Calculated properties

Formula & Space group & Case & Functional & Result \\
\hline
Mg$_{2}$Pd$_{3}$AuZn$_{10}$ & Cm, No. 8 & - & PET-MAD-S 1.6 (machine-learned potential) & ΔE$_{f}$ -0.32 eV per atom \\
Y$_{4}$PdCu$_{2}$Zn & - & (11$\bar{2}$0)-oriented slab, ~7 Å thick ({110} of the parent cubic lattice) & DFT-PBEsol & near-Fermi-level density of states (DOS, window half-width ≈ 0.2 eV) 0.883 states/eV per atom \\